crystal & space group & system & method & result & expt. \\
\hline
Ag4C4N4Te3S & Pm & +3% biaxial strain in the (001) plane & HSE06 & strong-absorption onset (α = 10 μm⁻¹) 3.395 eV; R(589 nm) 13.65 %; index of refraction n for 589 nm light 2.172; index of refraction n for 193 nm light 1.540; extinction coefficient at 193 nm 1.321 & - \\
8H-SiC & - & +3.6% shear deformation between [11-20] and [1-100] & r²SCAN & strong-absorption onset (α = 10 μm⁻¹) 5.073 eV; R(589 nm) 20.43 %; index of refraction n for 589 nm light 2.649; extinction coefficient at 589 nm 0.000; index of refraction n for 193 nm light 4.015; extinction coefficient at 193 nm 1.115 & unstrained SiC (trigonal): refractive index 2.654 (293 K) \\
K2MgCl2I2 & I4/mmm & at 2 GPa & LDA & strong-absorption onset (α = 10 μm⁻¹) 5.080 eV; R(589 nm) 11.84 %; index of refraction n for 589 nm light 2.049; extinction coefficient at 589 nm 0.000; index of refraction n for 193 nm light 2.675; extinction coefficient at 193 nm 1.655 & - \\
YNaK$_{2}$Cl$_{6}$ & #148 & - & r²SCAN & strong-absorption onset (α = 10 μm⁻¹) 6.011 eV; R(589 nm) 6.537 %; index of refraction n for 589 nm light 1.687; extinction coefficient at 589 nm 0.000; index of refraction n for 193 nm light 2.143; extinction coefficient at 193 nm 0.939 & - \\